Calculated properties

formula	system	functional	remark	Hf 4f7/2 binding energy (referenced to the vacuum level of the adsorbate-free surface, calibrated to one measured line) [eV]
bare monoclinic-phase HfO2 (-111) substrate	surface Hf atom (bonded to 6 O, and to 2 F of the adsorbate; 0.8 Å below the adsorbate-free surface's top heavy atom) beside the adsorbed product of the step WF5* → WF4* + F* (earlier: WF6 dissociates at its bond to F), θ = 0.76 nm⁻²	PBEsol ΔSCF on r²SCAN+rVV10 geometries	its lab check passed, but had no case like this; its calibration, in a metal, may not carry over; the product may have lower forms; less sure for a transition metal in a compound	21.68